| Crystal | Symmetry | System | Theory | Remark | Surface energy γ [J m-2] |
|---|---|---|---|---|---|
| MgCdZnSe3 (0 1 0) surface | Imm2, #44 | 4.2-Å-thick slab | HSE06 hybrid DFT | - | 0.3 |
| MgScNiCu (1 1 0) surface | F-43m, #216 | 6.6-Å-thick slab | HSEsol | doubtful: it includes the strain energy of another functional's geometry | 1.4 |
| YGa3Al2 (10-10) surface | P-3m1, #164 | 7.8-Å-thick slab | r2SCAN+SOC | doubtful: it includes the strain energy of another functional's geometry | 0.9 |
| MnNi3Ga2 (10-10) surface | P-3m1, #164 | 10.5-Å-thick slab | HSE06 hybrid DFT | doubtful: it includes the strain energy of another functional's geometry | 1.7 |